Simulation summary

AuAsSe (space group Cm, no. 8), T/K = 600 by r2SCAN+rVV10 (remark: metallic, and in good metals electrons carry most of the heat; the lattice part leaves out scattering by electrons, so may be too high) => κ_L ∥ a (within one 100 nm grain) 0.63 W/(m K), intragrain lattice thermal conductivity along b for a grain size of 100 nm 6.9 W/(m K), lattice thermal conductivity along the c axis within a single 100 nm grain 2.7 W/(m K)
Li4(OH)3Cl (space group P2_1/m, no. 11) by r2SCAN meta-GGA (remark: without LO-TO splitting) => highest optical phonon frequency at Γ 3793 1/cm